First-principles data

ilmenite-type zinc metagermanate, Se on the Zn site (Se(Zn)), 1 in every 8 substituted | DFT-HSE06 | computed electronic gap between occupied and empty levels: 2.266 eV
copper(I) tetraiodomercurate(II) in P4̄2m, Br on the I site (Br(I)), 1 in every 16 substituted | B3PW91 | computed electronic gap between occupied and empty levels: 1.714 eV
wurtzite-stannite CdCu₂SiS₄, Sn on the S site (Sn(S)) (site 2 of 3), 1 in every 16 substituted | DFT (LDA) | computed electronic gap between occupied and empty levels: 0.208 eV
magnesium pyrovanadate in C2/m, P on the O site (P(O)) (4-fold site), 1 in every 21 substituted | DFT-r2SCAN | computed electronic gap between occupied and empty levels: 0.681 eV
magnesium tetraboride in Pnma, P on the Mg site (P(Mg)), 1 in every 8 substituted | DFT-r2SCAN | computed electronic gap between occupied and empty levels: 0.000 eV
ordered In₀.₅Ga₀.₅As₀.₂₅Sb₀.₇₅ in Pm, Ge on the In site (Ge(In)) (site 2 of 2), 1 in every 8 substituted | DFT-PBEsol | computed electronic gap between occupied and empty levels: 0.000 eV
ordered In₀.₃₇₅Ga₀.₃₇₅Al₀.₂₅Sb in Cm, Si on the Ga site (Si(Ga)) (site 1 of 3), 1 in every 9 substituted | SCAN+rVV10 | computed electronic gap between occupied and empty levels: 0.000 eV
ordered In₀.₇₅Ga₀.₂₅Te₀.₂₅Se₀.₇₅ in Cm, Bi on the Te site (Bi(Te)) (next to 3 In), 1 in every 6 substituted | HSE06+D3(BJ) | computed electronic gap between occupied and empty levels: 0.000 eV
Sn₅Ge₃Si₄ in P3m1, neutral missing Si atom (v(Si)) (site 1 of 4), simulation box of 36 atoms | DFT-HSE06 | computed electronic gap between occupied and empty levels: 0.000 eV
rhombohedral double perovskite TaBiBa₂O₆, Ir on the Ta site (Ir(Ta)), 1 in every 4 substituted | DFT-HSE06 | computed electronic gap between occupied and empty levels: 1.299 eV | total magnetization of the cell: 2 Bohr magnetons | largest on-site spin moment: 1.088 Bohr magnetons
InCdSbTe in R3m, As on the Sb site (As(Sb)), 1 in every 7 substituted | DFT (LDA) | computed electronic gap between occupied and empty levels: 0.000 eV
beta-magnesium molybdate, Ta on the Mg site (Ta(Mg)) (site 2 of 2), 1 in every 4 substituted | DD-r2SCANH | computed electronic gap between occupied and empty levels: 3.126 eV | total magnetization of the cell: 3 Bohr magnetons | largest on-site spin moment: 0.792 Bohr magnetons
Cu₄Sc₄PO₇ in Cm, near pair | DFT-r2SCAN | computed electronic gap between occupied and empty levels: 0.000 eV
K2Pb2AsSb in P3m1, neutral Sb interstitial, 24-atom cell | DFT-PBEsol | computed electronic gap between occupied and empty levels: 0.000 eV
Cd2HgSeTe2 in Cm | DFT (LDA) | computed electronic gap between occupied and empty levels: 0.050 eV
TiBrI₂ in Amm2 | DFT (LDA) | computed electronic gap between occupied and empty levels: 0.078 eV
Mo₂Zn₃O₉ in P2₁/m, Pb on the Mo site (Pb(Mo)) (site 2 of 2), 1 in every 4 substituted | HISS | computed electronic gap between occupied and empty levels: 1.137 eV | total magnetization of the cell: 2 Bohr magnetons | largest on-site spin moment: 0.867 Bohr magnetons
B-niobium pentoxide in C2/c, Li on the Nb site (Li(Nb)), 1 in every 8 substituted | DFT-HSE06 | computed electronic gap between occupied and empty levels: 2.336 eV | total magnetization of the cell: 4 Bohr magnetons | largest on-site spin moment: 1.463 Bohr magnetons
YBa₂B₂O₆Cl in P2₁/m, neutral missing O atom (v(O)) (site 3 of 4), simulation box of 48 atoms | DFT-HSE06 | computed electronic gap between occupied and empty levels: 3.044 eV
stannite-type CZTS, Zr on the Zn site (Zr(Zn)), 1 in every 4 substituted | AM05 | computed electronic gap between occupied and empty levels: 0.000 eV
Ge₁₁Si in P1, neutral interstitial Ge (Geᵢ), simulation box of 36 atoms | DFT (LDA) | computed electronic gap between occupied and empty levels: 0.000 eV
orthorhombic magnesium silicon nitride in Pna2₁, Re on the Mg site (Re(Mg)), 25% Re doping | r2SCAN0 | computed electronic gap between occupied and empty levels: 2.323 eV | total magnetization of the cell: 1 Bohr magnetons
Zn₂Cd₃MgO₆ in Cm, Ni on the Zn site (Ni(Zn)) (site 1 of 2), 1 in every 4 substituted | N12 | computed electronic gap between occupied and empty levels: 0.000 eV
CuScCaS₂Te in Cmcm, neutral interstitial Cu (Cuᵢ), simulation box of 36 atoms | GAM | computed electronic gap between occupied and empty levels: 0.000 eV